Simulation summary

r2SCAN+U predicts that NaCaUCl6 (P-31c) has a size of the Ca NMR quadrupolar coupling CQ of 0.570 MHz, a frequency of the uppermost Ca NQR line of 0.122 MHz, an electric field gradient Vzz at Cl of -4.25 ×10²¹ V/m², a ηQ(Cl) of 0.32, a size of the Cl NMR quadrupolar coupling CQ of 8.40 MHz and a frequency of the uppermost Cl NQR line of 4.27 MHz.

DFT-r2SCAN predicts that orthorhombic Al2ZnCa2 (Immm) has a nearest-neighbour bond length d(Zn–Al) of 2.60 angstrom and a nearest-neighbour bond length d(Ca–Al) of 3.23 angstrom.

DFT-r2SCAN predicts that monoclinic Y6As5F (C2/m) has a nearest-neighbour bond length d(Y–As) of 2.81 angstrom and a nearest-neighbour bond length d(Y–F) of 2.92 angstrom.

DFT-r2SCAN gives Li8AmO6 (R-3) an occupation n_6d per Am atom of 1.6, a mean energy of the filled americium 6d states measured from the valence band edge of -4.06 eV, an occupation n_5f per Am atom of 5.9, a mean energy of the filled americium 5f states measured from the valence band edge of -1.57 eV, an occupation n_2p per O atom of 5.2 and a mean energy of the filled oxygen 2p states measured from the valence band edge of -3.15 eV.

r2SCAN shifted to the HSE06 gap gives trigonal Mo2YTlO8 (P-3m1) a refractive index n (λ → ∞) of 1.88, an ε∞ of 3.55, a refractive index n (λ = 589 nm) of 1.93, a long-wavelength refractive-index anisotropy of 0.042, a birefringence (λ = 589 nm) of 0.041 and a constringence of 27.

DFT-r2SCAN predicts that wolframite-type gallium tantalate has an energy separation between the two highest valence bands of 0.00 eV.

DFT-r2SCAN predicts that orthorhombic AlVZr (Amm2) has a density of states at the Fermi level of 0.73 per eV per atom.

DFT-r2SCAN predicts that orthorhombic In3Ni (Pnma) has a Ni 3d PDOS at EF (states/eV/Ni atom) of 0.40, an In 5s PDOS at EF (states/eV/In atom) of 0.087 and an In 5p PDOS at EF (states/eV/In atom) of 0.21.